Computed values

Within HSE06, Ta2SbS10 (P21212) is found to have an assured m*_DOS,h (HSE06) of 6.34 m_0 and a mean intralayer hole effective mass with the HSE06 hybrid functional of 3.13 m_0.
Ga7BN8 (Cm) was studied in HSE06, where its assured m*_DOS,h (HSE06) equals 2.18 m_0.
Ga2Se5 (C2/m) was studied in HSE06, where its assured m*_DOS,h (HSE06) equals 1.40 m_0 and its mean intralayer hole effective mass with the HSE06 hybrid functional equals 0.398 m_0.
InScTe3 (R3m) was studied in HSE06, where its assured m*_DOS,h (HSE06) equals 0.50 m_0 and its mean intralayer hole effective mass with the HSE06 hybrid functional equals 0.252 m_0.